Task: estimate the DFT-PBEsol result for the band of the C-C stretch of CH2 bonded to C and Ru (mixed with the C-C stretch of CH3 bonded to C; the lower in wavenumber of 2 such; one mode per cell) at the reacting site after the step Ru(dmbd)(CO)3 → Ru(dmbd)(CO)2* + CO (dmbd = 2,3-dimethylbutadiene) on β-Si3N4(0001) with 6.0 NH2 and 6.0 NH per nm² (1.5 nm² cell) (remark: the product may have lower forms).
Answer: bond length averaged over the stretching bonds 1.446 Å

Task: estimate the r2SCAN+rVV10 result for a single Re atom adsorbed on Ag(111).
Answer: closest Ag separation at the diffusion saddle point (lowest-barrier hop) 2.66 Å, adatom height at the transition state of the easiest hop, relative to the clean surface's outermost atom 2.04 Å, Bader charge at the saddle point of the lowest-barrier hop 0.21 e and magnitude of the adatom's Hirshfeld magnetic moment (spin only) at the easiest hop's transition state 4.44 Bohr magnetons